Simulation summary

Q: What does r²SCAN with the gap of HSE06, with independent particles give for Pb2TiO(AsO4)2 (C2/c)?
A: The highest principal long-wave refractive index is 2.16 and the energy of the single oscillator that stands for its dispersion is 7.3 eV.

Q: What does r²SCAN+rVV10 with the gap of HSE06, with independent particles give for orthorhombic ordered CdSe0.25S0.75 (No. 31)?
A: The highest principal long-wave refractive index is 2.34 and the energy of the single oscillator that stands for its dispersion is 5.5 eV.

Q: What does r²SCAN with the gap of HSE06, with independent particles give for Ge3O12Sc2Sr3 garnet?
A: The highest principal long-wave refractive index is 1.82 and the energy of the single oscillator that stands for its dispersion is 10.9 eV.

Task: estimate the r²SCAN with the gap of HSE06, with independent particles result for orthorhombic Ba2InTe5Y (No. 36).
Answer: highest principal long-wave refractive index 2.74 and energy of the single oscillator that stands for its dispersion 4.1 eV

Task: estimate the r²SCAN with the gap of HSE06, with independent particles result for monoclinic O6Sc3Y (No. 11).
Answer: highest principal long-wave refractive index 2.07 and energy of the single oscillator that stands for its dispersion 9.6 eV

Task: estimate the r²SCAN with the gap of HSE06, with independent particles result for tetragonal strontium bismuth niobium oxide (No. 139).
Answer: highest principal long-wave refractive index 2.32 and energy of the single oscillator that stands for its dispersion 7.5 eV

Q: What does r²SCAN+rVV10 with the gap of HSE06, with independent particles give for cubic Au3Bi4La3 (No. 220)?
A: The highest principal long-wave refractive index is 5.08 and the energy of the single oscillator that stands for its dispersion is 2.0 eV.

Q: What does r²SCAN with the gap of HSE06, with independent particles give for orthorhombic Ba5Bi2O2 (No. 46)?
A: The highest principal long-wave refractive index is 2.76 and the energy of the single oscillator that stands for its dispersion is 3.2 eV.